First-principles data

rVV10 gives W3MoTe8 [P-6m2] a lowest ω_opt(Γ) (< 0 if imaginary) of 14.57 cm^-1.